Compound, Space group, System, Theory, Remark, Result
Pd8Te, I4/mmm, -, GGA-PBEsol, without LO-TO splitting, highest zone-center phonon frequency 193 cm⁻¹
CoSc2Si2, C2/m, "neutral missing Sc atom (10-fold site), supercell size: 30 atoms, reference: pure elements", LDA, doubtful: it includes the strain energy of another functional's geometry, formation energy 4.06 eV
YSI, -, isolated sheet, LDA, -, ionization potential 6.81 eV
SrCaPt, F-43m, "neutral Pt vacancy, 48-atom cell, from the pure elements", GGA-PBEsol, -, formation energy 2.18 eV
Cu2MgSiSSe3, Cm, "(010) surface, t_film = 7.9 Å", PBEsol+D3, -, calculated smallest direct gap 1.778 eV
Mo3Ta2, P4/mmm, -, r²SCAN, -, volume 16.4 Å³ per atom
Nb2MnSi2, P4/mbm, "(100) surface, 9.5 Å film", r²SCAN, not the ground state; doubtful, net magnetic moment 0.62 μB per atom
Al4GaB3N8, Cm, "neutral missing Al atom (site 4 of 4), supercell size: 32 atoms, reference: pure elements", r²SCAN+D4, -, formation energy 8.78 eV